DFT results

We ran HSE06 on neutral antisite gallium on the silver sublattice (Ga_Ag) in AgInGa2 [P4/mmm, #123] (32-atom simulation cell, with respect to the elemental phases) (remark: doubtful: it includes the strain energy of another functional's geometry) and found that its formation enthalpy is 0.0 eV.
We ran HSE06 on Ta5W [Cmmm, #65] and found that its density of states within about 0.2 eV of the Fermi energy is 0.888 states/eV per atom.
We ran r²SCAN on ruthenium incorporated on the vanadium sublattice (Ru_V) in cubic V3Si (substituted fraction x = 1/24) and found that its unit-cell parameter a is 4.674 Å, its average distance from the dopant site to its 14 nearest neighbors is 2.726 Å and its volume change per atom is -0.271 %.
When BaCaAu2 [Fm-3m] is calculated with PET-MAD-S 1.6 (machine-learned potential), the V/N is 28 Å³ per atom.
We ran HSE06 on Ir2Rh3Pt2 [C2/m] and found that its V/N is 14 Å³ per atom.
We ran r²SCAN on the Ta2CN(110) surface [Cmc2_1, #36] (film 4.1 angstroms in thickness) and found that its WF is 3.0 eV.
When ordered Hg0.5Zn0.5S0.25Te0.75 [Cm, #8] is calculated with HSE06, the calculated E_g^dir is 0.635 eV.
We ran PBEsol on a neutral O interstitial in Mg6RhAg2 [P-3m1] (36-atom cell, from the pure elements) and found that its formation enthalpy is -4.1 eV.
When the Ba3Ag5(010) surface [Cmcm, #63] (film 11.6 angstroms in thickness) is calculated with PBEsol, the surface energy γ is 0.5 J/m2.
We ran HSE06 on cobalt incorporated on the tellurium sublattice (Co_Te) (3-fold site) in rhombohedral As2Te3 (substituted fraction x = 1/21) and found that its calculated widest band gap in the vicinity of the Fermi level is 0.524 eV and its calculated electronic gap between occupied and empty levels is 0.000 eV. In the lab, undoped As2Te3 (C2/m) shows a band gap of 1.0 eV (298 K).
We ran HSEsol on KRhSe2 [P-3m1, #164] and found that its calculated electronic band gap is 1.8 eV.
We ran BEEF-vdW on RuRhCo [P3m1, #156] and found that its density of states within about 0.4 eV of the Fermi energy is 1.309 states/eV per atom, its spin polarization ratio near the Fermi energy is -10.92 % and its maximum atom-resolved spin moment is 1.499 μ_B.
When the (100) surface of YPt5Al2 [I4/mmm] (10.2 Å film) is calculated with BEEF-vdW, the density of states within about 0.2 eV of the Fermi energy is 0.408 states/eV per atom.
When the RuTlF6(11-20) surface [R-3m, #166] (film 11.6 angstroms in thickness) is calculated with HSE06, the ionization energy is 9.4 eV.
We ran HSEsol on a neutral Ag-on-Cu antisite (site 2 of 2) in AgCu2BiF8 [I-4] (24-atom cell) (remark: doubtful) and found that its calculated widest band gap in the vicinity of the Fermi level is 2.025 eV.
When selenium incorporated on the arsenic sublattice (Se_As) in Bi4As2S3 [P-3m1, #164] (substituted fraction x = 1/8) is calculated with SG4 (remark: doubtful: it includes the strain energy of another functional's geometry), the ΔE_sub is -0.4 eV.